Calculated properties

compound & case & functional & remark & result \\
\hline
reaction Rh(EtCp)(cod)* → Rh(cyclo[CCH2CH2CHCHCH2CH2CH])(EtCp)* + H* on Rh(211) precovered with 1.1 (EtCp) per nm² & 1.78 nm² cell, cod: 1,5-cyclooctadiene & harmonic transition-state theory on rev-vdW-DF2 & this method missed its lab check on clean surfaces' barriers; DFT didn't follow the whole path; may be too fast, as any rise to the separated fragments isn't counted & common logarithm of the reaction probability per surface collision from the gas phase at 300 °C, layer blocking not included 0.0 \\
HCOOH* → COOH* + H* on ethylbenzene-precovered Ru(10-15) (1.8 molecules/nm²) & 1.69 nm² cell, PhEt: ethylbenzene & harmonic transition-state theory on RPBE//rev-vdW-DF2 & any barrier to entering the layer is left out; the saddle is mainly another motion than the bond's breaking & common logarithm of the reaction probability per surface collision from the gas phase at 300 °C, layer blocking not included -1.2 \\
SiI₃OCH(CH₂N(CH₃)₂)(CH₃)(ads) → dmap(ads) + SiI₃(ads) on NiSi(010) with Ni/Si termination (axes b < a < c) & dmap: 1-dimethylamino-2-propoxide & harmonic transition-state theory on optB88-vdW//rev-vdW-DF2 & the same calculation in rev-vdW-DF2 missed its lab check on barriers; the path may rise further; it probably has a faster way to split; only an estimate, as no saddle converged & log10 of the reaction probability per incident gas molecule at 300 °C 0.0 \\
dissociation of adsorbed Si₂Cl₆ into 2 SiCl₃* on Si-terminated CoSi₂(111) precovered with 1.8 PF₃ nm⁻² & slab area 1.12 × 10⁻¹⁴ cm² per cell & harmonic transition-state theory on RPBE//rev-vdW-DF2 & a lower path, on which other bonds change too, may exist; only an estimate, as no saddle converged; may be too fast, as any rise to the separated fragments isn't counted & common logarithm of the reaction probability per surface collision from the gas phase at 300 °C, layer blocking not included -36.7 \\
the reaction CH3CH2OH* → CH2CH2OH* + H* on Ir(111) precovered with 1.9 (EtCp) per nm² & 1.61 nm² cell & harmonic transition-state theory on rev-vdW-DF2 & this method missed its lab check on clean surfaces' barriers; any barrier to entering the layer is left out & common logarithm of the reaction probability per surface collision from the gas phase at 300 °C, layer blocking not included -5.7 \\
the reaction Mo(CH2CHCHCH2)3* → Mo(CH2CHCHCH2)2(CH2CHCHCH)* + H* on Mo(110) precovered with 1.7 CH2CHCHCH2 per nm² & 1.75 nm² cell & harmonic transition-state theory on r2SCAN+rVV10//rev-vdW-DF2 & the same calculation in rev-vdW-DF2 missed its lab check on clean surfaces' barriers; any barrier to entering the layer is left out; may be too fast, as any rise to the separated fragments isn't counted & common logarithm of the reaction probability per surface collision from the gas phase at 300 °C, layer blocking not included 0.0 \\
the reaction Co(tmeda)Cl2* → CoCl2* + tmeda* on Co/Si-terminated CoSi(100) precovered with 6.4 Cl per nm² & 1.56 nm² cell, tmeda: tetramethylethylenediamine & harmonic transition-state theory on optB88-vdW//rev-vdW-DF2 & the same calculation in rev-vdW-DF2 missed its lab check on clean surfaces' barriers; the barrier may be far too high, as the path may not begin at the reactant's lowest pose; any barrier to entering the layer is left out; only an estimate, as no saddle converged; may be too fast, as any rise to the separated fragments isn't counted & common logarithm of the reaction probability per surface collision from the gas phase at 300 °C, layer blocking not included -2.2 \\
the reaction Ru(acac)2(CO)2* → Ru(acac)(CO)2* + acac* on Al-terminated RuAl(100) precovered with 4.3 C2H5 per nm² & 1.61 nm² cell, acac: acetylacetonate & harmonic transition-state theory on r2SCAN+rVV10//rev-vdW-DF2 & the same calculation in rev-vdW-DF2 missed its lab check on clean surfaces' barriers; any barrier to entering the layer is left out; only an estimate, as no saddle converged; may be too fast, as any rise to the separated fragments isn't counted & common logarithm of the reaction probability per surface collision from the gas phase at 300 °C, layer blocking not included 0.0 \\
the reaction SiH3Cl* → SiH3* + Cl* on Si-terminated NiSi2(111) precovered with 5.2 CH2CHCH2 per nm² & 1.15 nm² cell & harmonic transition-state theory on r2SCAN+rVV10//rev-vdW-DF2 & the same calculation in rev-vdW-DF2 missed its lab check on clean surfaces' barriers; the layer has a lower arrangement that the search missed; the surface itself rearranges; the layer rearranges into a higher form than its reference, and a lower one may exist; the search may have missed a lower arrangement of the layer; only an estimate, as no saddle converged & common logarithm of the reaction probability per surface collision from the gas phase at 300 °C, layer blocking not included -21.3 \\
surface reaction SiCl₄_ad → SiCl₃_ad + Cl_ad on Si-terminated WSi₂(112) (tetragonal phase) in the presence of 6.4 coadsorbed Br per nm² & slab area 1.24 × 10⁻¹⁴ cm² per cell & harmonic transition-state theory on rev-vdW-DF2 & this method missed its lab check on clean surfaces' barriers; the layer has a lower arrangement that the search missed; the surface itself rearranges; counts from the reactant's rearranged layer; the top may be too high, as its layer is in a higher form than the reactant's; may be too fast, as any rise to the separated fragments isn't counted & common logarithm of the reaction probability per surface collision from the gas phase at 300 °C, layer blocking not included -17.8 \\
reaction Al(C2H5)3* → Al(C2H5)2* + C2H5* on Al-terminated γ-TiAl(110) precovered with 3.7 N(CH3)2 per nm² & slab area 1.37 × 10⁻¹⁴ cm² per cell & harmonic transition-state theory on RPBE//rev-vdW-DF2 & the barrier may be far too high, as the path may not begin at the reactant's lowest pose; the layer rearranges into a higher form than its reference, and a lower one may exist; getting through the layer probably has a higher barrier; may be too fast, as any rise to the separated fragments isn't counted & common logarithm of the reaction probability per surface collision from the gas phase at 300 °C, layer blocking not included -26.5 \\
reaction Ni(acac)2* → Ni(acac)* + acac* on Al/Ni-terminated NiAl(110) precovered with 11.0 H per nm² & 1.64 nm² cell, acac: acetylacetonate & harmonic transition-state theory on RPBE//rev-vdW-DF2 & the saddle has no imaginary mode on a rigid slab; DFT didn't follow the whole path; the saddle is mainly another motion than the bond's breaking; may be too fast, as any rise to the separated fragments isn't counted & common logarithm of the reaction probability per surface collision from the gas phase at 300 °C, layer blocking not included -11.9 \\